Calculated properties

Formula & Space group & Theory & Lowest optical phonon at the zone centre (negative if imaginary) [cm⁻¹] \\
\hline
La$_{2}$NiN$_{2}$ & #139 & HSE12 & 107.0 \\
TeAsI & #156 & LDA & 81.92 \\